Simulation summary

one Nb atom on free-standing graphene with a six-atom hole (one ring) whose 6 rim atoms each carry one H was studied in r²SCAN+rVV10 (remark: this method missed its lab check; a lower state that displaces an atom of the sheet isn't counted), where its binding energy at the most stable site, relative to the free atom (positive = bound) equals 2.02 eV, its relative energy of the deepest site (zero: Nb atom in its bulk) equals 4.75 eV and its energy of the lowest-energy site referenced to the adatom on the pristine sheet equals -0.77 eV. An F atom (bonded to Mo, and to Zn of the surface) of intact adsorbed MoF6 on bare amorphous InGaZnO4 (coverage 0.86 per nm²) was studied in HSE06 ΔSCF on r²SCAN+rVV10 geometries (remark: its lab check passed, but had no case like this; one small patch, and a learned potential made the glass; partly dissociated, with a bond stretched by over 18%; a bond of the surface opens), where its F 1s XPS peak position on a binding-energy scale zeroed at the adsorbate-free surface's vacuum level and calibrated with one measured line equals 690.96 eV. monoclinic P21/c HfO2 with 3.12% cation-site Mg doping and 1.56% of O sites vacant for charge compensation (epitaxially strained to the (111) plane of the polar phase at +1% biaxial strain, in its own lowest-energy orientation, single Hf31MgO63 SQS) was studied in LDA (remark: not checked against measurements), where its relative energy (polar Pca2_1 film = 0) equals 22.5 meV per formula unit. Within transition-state theory on r²SCAN+rVV10, the reaction HfCp(NMe2)3 → Hf(C5H5)(NMe2)2* + NMe2* (HfCp(NMe2)3 = (cyclopentadienyl)tris(dimethylamido)hafnium) at a full inhibitor layer of 1,3-dimethylimidazol-2-ylidene (bound by IMe → C5H7N2* + ½ H2; 3.4 per nm²) on W(110) (clean surface) (1.48 nm² slab cell, gas phase at 10 Pa) (remark: not checked against measurements; from a constrained structure, not a true saddle; the inhibitors move aside, over an unknown barrier; with estimated vibrations) is found to have a log10 of the attempt frequency for reaction from the adsorbed state in s⁻¹ at 250 °C of 8.2 and a log10 of the forward rate constant from the adsorbed state (s⁻¹) at 250 °C of -45.1.